Calculated properties

* gas-phase ion-pair formation e⁻ + ZnH(NEt2) → Zn(NEt2)⁺ + H⁻ + e⁻: B2GP-PLYP-D3(BJ)//ωB97X-D3(BJ) (remark: not checked against measurements) 0 K thermochemical threshold energy 10.02 eV
* electron-impact fragmentation of SO2(OH) gas into the positive ion SO2⁺ and the negative ion OH⁻: ωB97M-V//ωB97X-D3(BJ) (remark: not checked against measurements) 0 K thermochemical threshold energy 11.78 eV
* electron-induced cleavage of a free SiH3(OH) molecule into neutral SiH3, the OH⁺ fragment ion and 2 outgoing electrons: CCSD(T)//ωB97X-D3(BJ) (remark: not checked against measurements) 0 K thermochemical threshold energy 18.17 eV
* the gas-phase dissociative electron attachment e⁻ + Se(NH2)(NEtMe) → Se(NH2) + NEtMe⁻: PBE0-D3(BJ)//ωB97X-D3(BJ) (remark: not checked against measurements) 0 K thermochemical threshold energy 1.34 eV
* gas-phase dissociative ionization e⁻ + MoCl4(OMe) → MoCl4⁺ + OCH3 + 2 e⁻: PBE0-D3(BJ)//ωB97X-D3(BJ) (remark: not checked against measurements) 0 K thermochemical threshold energy 10.92 eV
* F⁻ production by DEA to gas-phase CF2Cl with CFCl as the neutral fragment: ωB97M-V//ωB97X-D3(BJ) (remark: not checked against measurements) 0 K thermochemical threshold energy 0.58 eV
* gas-phase dissociative ionization e⁻ + GaMe(NMe2)2 → Ga(NMe2)2⁺ + CH3 + 2 e⁻: B2GP-PLYP-D3(BJ)//ωB97X-D3(BJ) (remark: not checked against measurements) 0 K thermochemical threshold energy 9.37 eV
* the gas-phase ion-pair formation e⁻ + GaMe3(PMe3) → GaMe2(PMe3)⁺ + CH3⁻ + e⁻: PBE0-D3(BJ)//ωB97X-D3(BJ) (remark: not checked against measurements) 0 K thermochemical threshold energy 7.83 eV